Calculated properties

We ran HSE06 ΔSCF on r2SCAN+rVV10 geometries on a C atom (in CH3O3S; bonded to 3 H and S) of the adsorbed product of the step OH* + MeSO3H → O3SMe* + H2O on hydroxylated α-Al₂O₃(0001) termination with 15.3 μ-OH/nm² (at a coverage of 0.73/nm²) (remark: not checked against measurements; the product may have lower forms) and found that its C 1s core-level shift (CLS) referenced to C with 3 H and one S as bonded neighbors in the free methanesulfonic acid molecule is -2.35 eV.
We ran RPBE ΔSCF on r2SCAN+rVV10 geometries on a C atom (in C5H5; bonded to H and 2 C, and to Ir of the surface; C-C 1.43 to 1.49 Å, C-surface Ir 2.18 Å; one of 4 alike) of the adsorbed product of the step RuCp2 → Ru(C5H5)* + C5H5* on clean Ir(111) (at a coverage of 0.98/nm²) (remark: not checked against measurements; the product may have lower forms) and found that its chemical shift of the carbon 1s binding energy relative to C with one H, 2 C and one Ru as neighbours in ruthenocene vapour, with the surface's pre-adsorption work function added is -0.33 eV.
We ran HSE06 ΔSCF on r2SCAN+rVV10 geometries on a C atom (bonded to 2 H and 2 C; one of 2 alike) of intact adsorbed BuOH on hydroxylated m-HfO₂(-111) slab with 2.3 singly coordinated and 2.3 bridge-bonded OH groups per nm² of surface (at a coverage of 0.76/nm²) (remark: not checked against measurements) and found that its core-level C 1s binding-energy shift (relative to C bonded to 2 H and 2 C in gaseous BuOH, 1.51 and 1.52 Å from its heavy neighbours) is 0.01 eV.
We ran PBEsol ΔSCF on r2SCAN+rVV10 geometries on a C atom (bonded to O and Cr, and to Si of the surface) of intact adsorbed Cr(CO)6 on clean Si(100)-p(2×2) with buckled dimers (at a coverage of 0.85/nm²) (remark: not checked against measurements; less sure, as electrons probably drifted into a level that the hole pulls down) and found that its change in carbon 1s binding energy from that of carbon bonded to oxygen and chromium in Cr(CO)₆ vapor is -2.84 eV.